First-principles data

[r2SCAN+U] Li2Mg3MnO6 (No. 12): total magnetic moment per atom = 0.25 μ_B/atom
[r2SCAN meta-GGA] Ca3Ag2In7 (No. 166): number of electrons in occupied 4d states per Ag atom = 9.8, occupied Ag 4d band center relative to the Fermi level = -5.30 eV, number of electrons in occupied 5s states per In atom = 1.2, occupied In 5s band center relative to the Fermi level = -5.67 eV, number of electrons in occupied 5p states per In atom = 2.5, occupied In 5p band center relative to the Fermi level = -2.94 eV
[r2SCAN meta-GGA] NiPd3Zn4 (No. 139): unscreened free-electron (Drude) plasma energy = 6.77 eV, minimum Drude plasma frequency over polarization directions = 5.51 eV, lowest plasmon energy = 12.24 eV, Q_LSP (−ε′/ε″) at 633 nm = 0.51, percentage of solar radiation absorbed by an opaque slab = 33 %, light transmittance τv of a 10 nm layer = 33 %
[r2SCAN+rVV10] C16H17ClO (P-1): hull distance = 146 meV per atom, crystal binding energy relative to isolated atoms = 4.90 eV atom⁻¹, ρ = 1.43 g/cm3
[r2SCAN meta-GGA] Ag5PSe6 (No. 12): absorption cross section per unit volume of a small sphere in water from 400 to 700 nm = 19 μm²/μm³, absorption cross section per unit volume of a small sphere in water from 700 to 1350 nm = 9.3 μm²/μm³
[r2SCAN meta-GGA] Ba12Ag6Ga (No. 204): main component Vzz of the EFG tensor at Ga = 0.00 ×10²¹ V/m²
[r2SCAN meta-GGA] YFe2P2 (No. 139): fractional change in magnetic moment per fractional change in volume = 10.5, bulk modulus (K) = 104 GPa
[r2SCAN meta-GGA] Ni14IrZn (No. 38): total magnetic moment per atom = 0.63 μ_B/atom
[r2SCAN+rVV10 shifted to the HSE06 gap] C36H36N2Si2 (No. 2): index of refraction at 42° to the b-axis for a wavelength of 589 nm = 1.73, n (λ = 589 nm, E at 26° to a) = 1.98, refractive index (589 nm, 33° from c) = 2.53
[r2SCAN meta-GGA] FeNi2Ir3 (No. 12): number of electrons in occupied 3d states per Fe atom = 6.5, occupied Fe 3d band center relative to the Fermi level = -3.57 eV, number of electrons in occupied 3d states per Ni atom = 8.7, occupied Ni 3d band center relative to the Fermi level = -2.14 eV, number of electrons in occupied 5d states per Ir atom = 8.0, occupied Ir 5d band center relative to the Fermi level = -3.70 eV
[HSE06 hybrid DFT] LiCuNpO4 (Imma): theoretical direct gap Eg^dir = 0.90 eV
[r2SCAN meta-GGA] Ti6TaIr5 (No. 71): ⟨V_Bader⟩(Ti) = 9.1 Å^3, ⟨V_Bader⟩(Ta) = 18.1 Å^3, ⟨V_Bader⟩(Ir) = 21.6 Å^3
[r2SCAN + spin-orbit coupling] CH3N4NaO2 (No. 14): spin splitting ΔEVB = 0.00 meV, VB spin-splitting coefficient α = 0.00 eV Å, SOC-induced conduction-band spin splitting = 0.00 meV, conduction-band spin-splitting constant α = 0.00 eV Å
[r2SCAN meta-GGA] AgUNbO6 (No. 163): me* = 25.00 m_0
[r2SCAN shifted to the HSE06 gap] Na2TlLaF8 (Pmmm): direct absorption onset at α = 1 μm⁻¹ = 5.29 eV, theoretical excess of the optical onset over the energy gap = 0.28 eV, direct absorption onset at α = 10 μm⁻¹ = 5.70 eV, absorption coefficient at 589 nm from direct transitions = 0.00 per μm, ideal solar conversion efficiency of a 0.5 micron thick PV cell without phonon-assisted absorption = 0.0 %
[r2SCAN meta-GGA] PdZn3Al12 (No. 123): N(EF) = 0.34 per eV per atom
[r2SCAN meta-GGA] NbCo2Pd (No. 123): μ0M = 0.20 T, DOS spin polarization at EF = -67 %
[HSE06 hybrid DFT] PtTe5 (No. 10): theoretical energy band gap = 0.00 eV
[r2SCAN meta-GGA] La2Zn2Ga (No. 65): width of the hyperbolic region = 0.00 eV, mean interband ε″ (800–2500 nm) = 35
[r2SCAN+rVV10] C12H16CaK2N12O16 (No. 12): hole mass 18° off the bc-plane normal = 8.9 m_0, hole effective mass along the b axis = 29 m_0
[r2SCAN+rVV10] Cs4AgBr3 (No. 65): splitting of the top two valence bands = 2.28 eV
[r2SCAN meta-GGA] Zr3TiAs4 (P3m1): shear modulus μ = 72.3 GPa, modulus of elasticity = 182 GPa, transverse contraction ratio = 0.26, ρ = 6.55 g/cm3, bulk modulus (K) = 125 GPa, A^U = 0.77
[r2SCAN meta-GGA] Na3RuO4 (No. 12): total magnetic moment per atom = 0.00 μ_B/atom
[r2SCAN meta-GGA] ZrCr5P3 (No. 11): ⟨V_Bader⟩(Zr) = 13.7 Å^3, ⟨V_Bader⟩(Cr) = 10.7 Å^3, ⟨V_Bader⟩(P) = 17.6 Å^3
[r2SCAN+rVV10] Ta6TeSe2 (C2/m): number of electrons in occupied 5d states per Ta atom = 4.0, occupied Ta 5d band center relative to the Fermi level = -2.62 eV, number of electrons in occupied 5s states per Te atom = 1.8, occupied Te 5s band center relative to the Fermi level = -12.44 eV, number of electrons in occupied 5p states per Te atom = 4.2, occupied Te 5p band center relative to the Fermi level = -4.23 eV
[r2SCAN meta-GGA] Pd2HfSb (No. 194): unscreened free-electron (Drude) plasma energy = 3.75 eV, minimum Drude plasma frequency over polarization directions = 2.25 eV, lowest plasmon energy = 13.49 eV, percentage of solar radiation absorbed by an opaque slab = 51 %, light transmittance τv of a 10 nm layer = 25 %, width of the hyperbolic region = 0.00 eV
[r2SCAN+rVV10] NaHgPbAs (No. 216): D(EF) with spin-orbit interaction = 0.06 per eV per atom
[r2SCAN meta-GGA] Sc4BiP3 (No. 194): second-order elastic constant C11 = 144 GPa, second-order elastic constant C12 = 63.3 GPa, second-order elastic constant C13 = 63.1 GPa, second-order elastic constant C33 = 155 GPa, second-order elastic constant C44 = 71.5 GPa
[r2SCAN meta-GGA] Tb4Fe3B6 (No. 12): dNN(B–B) = 1.77 Å, Fe–B nearest-neighbor distance = 2.15 Å, dNN(Fe–Fe) = 2.48 Å, Tb–B nearest-neighbor distance = 2.64 Å
[r2SCAN meta-GGA] Sc3Ru3AlGe2 (No. 189): ⟨V_Bader⟩(Sc) = 10.2 Å^3, ⟨V_Bader⟩(Ru) = 22.5 Å^3, ⟨V_Bader⟩(Al) = 6.3 Å^3, ⟨V_Bader⟩(Ge) = 19.9 Å^3
[r2SCAN meta-GGA] ZrFeAl3 (No. 62): formation enthalpy = -0.34 eV atom⁻¹
[r2SCAN+rVV10 shifted to the HSE06 gap] Tl4BiCl7 (No. 12): RI (long-wavelength limit) = 2.14, clamped-ion dielectric permittivity ε(∞) = 4.58, real part of the complex refractive index at 589 nm = 2.26, static electronic birefringence = 0.108, optical anisotropy Δn (589 nm) = 0.189, direct absorption onset at α = 1 μm⁻¹ = 2.82 eV